| Compound | Symmetry | Case | Method | Remark | Result |
|---|---|---|---|---|---|
| m-zirconia | - | Zr-site In (InZr), net spin 1 μB at charge 0 and 0 μB at charge -1 | r2SCAN | the same atoms are lower as another defect; depends on the cell's size; the host also self-traps holes; from an extrapolated curve; such barriers missed their lab check, and real ones can be far lower | E_b,p (classical, CC diagram, q = -1 before capture) 0.04 eV; ΔE_b for h⁺ capture (Marcus), initial charge state -1 0.04 eV |
| bixbyite In2O3 | Ia-3 | vacancy of In, charge 0, spin 1/2, on the In site with 6 O at a mean 2.19 Å, about C2 symmetry, nucleus: In with 6 O at 2.10 to 2.31 Å, 4.47 Å from the atom with the most spin, mean of 2 alike | DD-PBE0 on HSE06 geometries | the isotropic part lacks core polarization | ¹¹⁵In isotropic hyperfine constant -2.26 MHz; ¹¹⁵In anisotropic HF coupling A_aniso (A∥ = A_iso + 2A_aniso) 0.14 MHz |
| cobalt monosilicide | P213 | Co-site Rh (RhCo) | r2SCAN + defect scattering theory | not checked against measurements; only the initial slope, as a whole at.% may add far less; may not be converged with the cell's size | specific residual resistivity (dilute limit) 9.35 μΩ cm per at.% |
| gas-phase dissociative electron attachment e⁻ + n-C6H14 → nBu + C2H5⁻ | - | parent molecule: hexane | PBE0-D3(BJ)//ωB97X-D3(BJ) | not checked against measurements | thermochemical threshold E_th(0 K) 3.97 eV |